Calculated properties

We ran LAK on r2SCAN geometries on an O atom (bonded to 1 Ga and 2 Zn; to 1 In, 1 Ga and 2 Zn without the defect; 2.46 Å from the defect) at an O vacancy (charge +2; the missing O was bonded to 1 Ga and 2 Zn; nearest metals Zn at 2.2 Å, Zn at 2.4 Å, Ga at 2.5 Å, Ga at 2.7 Å and Ga at 2.7 Å) in amorphous InGaZnO₄ quenched at 270 K/ps (remark: such values missed their lab check; a learned potential made the glass; includes a lasting rearrangement of the glass) and found that its NQCC C_Q for ¹⁷O is 5.03 MHz.
We ran RPBE//rev-vdW-DF2 on N-N bond scission in adsorbed N₂ to give 2 N* on Ru(101̄1) (remark: not checked against measurements) and found that its energy of reaction with all species adsorbed separately is -1.31 eV.
When CH3CH(CH2)OH adsorbed on Rh(111) is calculated with optB88-vdW//rev-vdW-DF2 (remark: the same calculation in rev-vdW-DF2 missed its lab check), the formation energy taking CH₄(g), H₂O(g) and H₂(g) as reference states is 1.77 eV.
When the splitting of a free PtOCl molecule into neutral PtCl and O fragments is calculated with B2GP-PLYP-D3(BJ)//ωB97X-D3(BJ) (remark: not checked against measurements; a ground state's spin is unsure), the BDE at 0 K is 3.87 eV.
We ran CCSD(T)//PBE0-D3(BJ) on the gas-phase reaction YCl3(NHMe2) → YCl3 + HNMe2 (remark: not checked against measurements) and found that its BDE_298 is 168.2 kJ mol⁻¹.
We ran RPBE on Nb on a lattice site in cubic Cu (copper) (Fm3̄m, cubic) (remark: the same calculation in PBEsol missed its lab check) and found that its trace of the relaxation volume tensor is 7.7 Å^3, its strain derivative of the formation energy under tensile biaxial strain in the (111) plane is -78 meV/% and its slope of defect formation energy vs. axial tensile strain, uniaxial stress in the [100] direction is -11 meV/%.
We ran PBEsol + Boltzmann transport with a constant relaxation time on ScNiSn (Pnma) (r2SCAN structure, axes b < a < c) (remark: the same calculation in r2SCAN missed its lab check on Hall coefficients for a constant mean free path; so anisotropic that a polycrystal's value can lie far from the mean) and found that its initial slope dρ_H/dB of the ordinary Hall resistivity for B ∥ a at 295 K (negative if electron-like) is 7.21 ×10⁻¹⁰ m³/C, its ordinary Hall coefficient for B ∥ b and ω_cτ ≪ 1 at 295 K (R_H < 0 for electrons) is 0.814 ×10⁻¹⁰ m³/C, its initial slope dρ_H/dB of the ordinary Hall resistivity at 295 K for B ∥ c (negative if electron-like) is 2.43 ×10⁻¹⁰ m³/C and its ordinary Hall effect (OHE) coefficient averaged over orientations at 295 K (weak field, negative for electrons) is 3.49 ×10⁻¹⁰ m³/C.
We ran HSE06 on C on N's site next to P on Si's site in beta-Si3N4 (P63/m) (charge +1, spin 1/2, on the N site with 3 Si at a mean 1.73 Å, about Cs symmetry, nucleus: N with 3 Si at 1.73 to 1.75 Å, 2.82 Å from the atom with the most spin, mean of 2 alike) and found that its local p-channel spin population (PAW-sphere projection) is 0.050 electrons.